According to rev-vdW-DF2, ZrPt2S6 (C2/m) has a computed band gap of 0.71 eV.
At the DFT (LDA) level, Sr2CdO2I2 (C2/m) shows a transverse speed of sound in a polycrystal of 1.896 km/s and an elastic Debye temperature of 218.4 K.
According to DFT-PBEsol, ScInAlN3 (P3m1) (+2.4% uniaxial strain along [0001]) has an electron effective mass of 0.25 m_e.
At the DFT-PBEsol level, NiCuH6 (R-3) shows a formation energy of 0.24 eV/atom.
According to DFT-HSE06, CuCr5Se8 (F-43m) (+2.4% equibiaxial strain in (001)) has a computed band gap of 0.00 eV.
At the DFT-PBEsol level, Ba2Ag2HfS5 (C2/m) (remark: without LO-TO splitting) shows a highest zone-center phonon of 325 cm-1.
According to SevenNet-l3i5 (machine-learned potential), LaFe2CoC (P4/mmm) (remark: without LO-TO splitting) has a highest zone-center phonon of 579 cm-1.
At the DFT-HSE06 level, HfTa2CrC4 (C2/m) shows a computed band gap of 0.00 eV.
According to PET-OMat-S (machine-learned potential), PbZnTe2 (P3m1) has a formation energy of -0.33 eV/atom.
At the DFT-r2SCAN level, ZrPdCuIn (P-43m) shows a volume of 17.1 Å³/atom.
According to DFT-HSE06, LaTaN2O (Fmmm) (remark: doubtful) has a hole mass (harmonic mean over directions) of 2.507 m_e.
At the LAK level, Mg2InSbO6 (R3) (+2% uniaxial strain along [0001]) shows an onset of strong absorption (10 per μm) of 4.252 eV, a reflectance at 589 nm of 9.684 %, a refractive index at 589 nm of 1.904, an extinction coefficient at 589 nm of 0.000, a refractive index at 193 nm of 2.052 and an extinction coefficient at 193 nm of 0.485.